Simulation summary

Crystal  Symmetry  System  Functional  Remark  Result
GdAgCu4  F-43m  Au substituting for Cu, 1 in 16  r2SCAN meta-GGA  -  density of states N(E) averaged over approximately EF ± 0.4 eV 0.447 states/eV per atom; DOS spin polarization near EF -7.31 %; total magnetic moment per cell 29.54 μ_B; maximum site-projected spin moment 6.852 μ_B
Ir2IBr5  P1  -  r²SCAN+rVV10  -  heat of formation -0.59 eV per atom
HfSHBr  -  Ta substituting for Hf in a sheet, 1 in 9  GGA-PBEsol  -  total magnetic moment per cell 1 μ_B; maximum site-projected spin moment 0.470 μ_B
Bi2CaSn2  R-3m, no. 166  -  r2SCAN meta-GGA  -  average volume per atom 32.6 A^3/atom
ramsdellite O2Ti  -  point defect Cr_Ti, substituted fraction x = 1/8  GGA-PBEsol  -  total magnetic moment per cell 2 μ_B; maximum site-projected spin moment 1.636 μ_B
C7Nb2Ta2V3  R-3m, no. 166  point defect Pb_V (site 2 of 2), doped with 16.7% lead  r²SCAN+SOC  -  density of states N(E) averaged over approximately EF ± 0.4 eV 0.412 states/eV per atom
GeLaRuSi2  I4mm, no. 107  -  optB86b-vdW  -  density of states N(E) averaged over approximately EF ± 0.4 eV 0.381 states/eV per atom
Sc8Te  P-62m, no. 189  (10-10) face, 7.2 Å thick layer  r2SCAN meta-GGA  -  mean NN distance 3.002 Å; height difference between the highest and lowest nuclei in the film 5.412 Å; shortest nearest-neighbor distance 2.885 Å
AsSn2Te  P-3m1, no. 164  point defect v_Sn^0 (next to 6 Te), 36-atom supercell, referenced to the pure elements  r²SCAN+SOC  doubtful: it includes the strain energy of another functional's geometry  ΔEf 0.20 eV
ScRh4  I4/m  -  SCAN+rVV10  -  calculated band gap 0.00 eV
MoSTe3W  Cm, no. 8  point defect Sb_Te (site 1 of 3), substituted fraction x = 1/12  r²SCAN+rVV10  -  substitutional energy 1.19 eV
cubic O3Re  -  point defect N_O, doped with 8.33% nitrogen  r2SCAN meta-GGA  -  a 3.751 Å; mean dopant-site bond length (CN = 2) 1.835 Å; per-atom volume change ΔV/V0 0.435 %
Ru4Ir5  I4/mmm  (100) surface, 8.1 Å film  PET-OMAD-S (machine-learned potential)  -  surface energy per unit area 3.24 J/m²
BCd2Cl2CsO3  R32, no. 155  -  r2SCAN meta-GGA  -  average volume per atom 27.1 A^3/atom
CuIn2Pd3  P4/mmm, no. 123  -  GGA-PBEsol  -  density of states N(E) averaged over approximately EF ± 0.2 eV 0.387 states/eV per atom; second-order elastic constant C11 140.8 GPa; second-order elastic constant C12 152.9 GPa; second-order elastic constant C13 155.4 GPa; second-order elastic constant C33 162.8 GPa; second-order elastic constant C44 61.39 GPa
Au2CuPd2  C2/m, no. 12  -  r2SCAN meta-GGA  -  average volume per atom 15.3 A^3/atom
MgTiN2  R-3m  (10-10) surface, 3.5 Å film  GGA-PBEsol  -  ionization potential (IP) 3.94 eV
MnFe4Ni  Amm2  (010) surface, 5.7 Å film  PET-OMat-S (machine-learned potential)  -  surface energy per unit area 2.38 J/m²
Au6Ag2Zn3  C2/m  -  r2SCAN meta-GGA  -  shortest nearest-neighbor distance 2.655 Å
CdHg4SSe3Te  C222_1, no. 20  -  PET-OMat-S (machine-learned potential)  -  Hill shear modulus 13.50 GPa; VRH-averaged elastic modulus E 36.47 GPa; Γ-point frequency of the computational cell's topmost phonon branch 225.7 1/cm; CdHg4Se4Te–CdHg4S4Te mixing energy (I-4m2 endmembers as reference) 5.491 meV atom⁻¹; Poisson's ratio (Voigt–Reuss–Hill average) 0.351; longitudinal wave velocity of the polycrystalline aggregate 2.890 km s⁻¹
InSb2Te2Se2  P2/m  -  r²SCAN+D3(BJ)  doubtful: it includes the strain energy of another functional's geometry  heat of formation -0.24 eV per atom
Rb2K2RhO4  C2/m  Pt substituting for Rh, 1 in 4  r2SCAN meta-GGA  -  a 9.062 Å; unit-cell edge length b 6.389 Å; length of lattice vector c 6.388 Å; mean dopant-site bond length (CN = 4) 1.938 Å; per-atom volume change ΔV/V0 0.094 %
Al4As3GaP2  I-4m2, no. 119  (1 0 0) face, 5.9 Å thick layer  HISS  -  conduction band minimum below the vacuum level 4.91 eV
Ag7Al3  P-1, no. 2  point defect Zn_Al (next to 12 Ag), substituted fraction x = 1/9  r2SCAN meta-GGA  -  a 4.105 Å; unit-cell edge length b 5.668 Å; length of lattice vector c 7.544 Å; mean dopant-site bond length (CN = 12) 2.870 Å; per-atom volume change ΔV/V0 -0.135 %
MoPt3  P6_3/mmc, no. 194  -  MACE-MPA-0 (machine-learned potential)  -  compression modulus 269 GPa
BaSi2  Pnma, no. 62  point defect Ir_Si (site 2 of 3), substituted fraction x = 1/16  DFT-LDA  -  calculated energy gap between occupied and unoccupied states 0.000 eV
BaAuCu  P-6m2  neutral Au vacancy, 24-atom cell, from the pure elements  SCAN+rVV10  doubtful: it includes the strain energy of another functional's geometry  ΔEf 1.88 eV
N2V3  R-3c, no. 167  (0001) face, 7.1 Å thick layer  DFT-LDA  -  calculated band gap 0.00 eV
ordered NpAs0.75P0.25  Im-3m, no. 229  -  AM05  -  magnetization M 1.92 μB per atom
AsBi3PSc5  Imm2, no. 44  -  r2SCAN meta-GGA  -  heat of formation -1.12 eV per atom
Br4I2Rb2Te  I4/m, no. 87  (1 0 1) face, 12.7 Å thick layer  HSE06 hybrid DFT  -  conduction band minimum below the vacuum level 3.72 eV
AgBS2  R3c, no. 161  point defect K_Ag, substituted fraction x = 1/6  HSE06 hybrid DFT  -  calculated maximum gap around the Fermi energy 2.889 eV; calculated energy gap between occupied and unoccupied states 2.889 eV